## CdAu$_{3}$Y$_{4}$ (space group P4/mmm, tetragonal)
HSE results
density of electronic states g(E) within roughly 0.2 eV on either side of the Fermi level: 0.474 states/eV per atom

## Zn$_{4}$Cu$_{3}$Au (space group P4/mmm, tetragonal), +4.5% shear strain between [100] and [001]
TM results
density of electronic states g(E) within roughly 0.2 eV on either side of the Fermi level: 0.258 states/eV per atom

## Mg$_{2}$PbSrO$_{2}$S$_{2}$ (space group P3m1, trigonal)
r2SCAN+rVV10 results
heat of formation: -2.02 eV atom⁻¹

## LiMgAs (space group F-43m)
DFT-LDA results
atomic volume: 18.8 Å³/atom